DFT results

At the r2SCAN level, an O atom (bonded to 1 Ga and 3 Zn; 2.69 Å from the defect) at an O vacancy holding two H (charge 0; as two H on metals; the missing O was bonded to 2 In and 1 Zn; nearest metals In at 2.0 Å, In at 2.1 Å, Zn at 2.2 Å, Ga at 2.9 Å and Zn at 3.3 Å) in amorphous InGaZnO4 (cooled at 3 K/ps) (remark: such values missed their lab check; a learned potential made the glass) shows a quadrupole coupling C_Q of ¹⁷O of 2.65 MHz and a field-gradient asymmetry η of 0.63.

At the HSE06-D3(BJ)//r2SCAN+rVV10 level, the reaction Al(CH3)* + F* + CH4(g) → Al(CH3)2* + HF(g) at a top Al atom (originally bonded to 2 O and 2 F) on amorphous Al2O3 with 7.2 F per nm² (1.11 nm² cell) (remark: not checked against measurements; a state may be metastable; one patch of a glass that a learned potential made; the surface is metastable, as it has a lower form) shows a reaction energy of the ligand's uptake of 2.28 eV.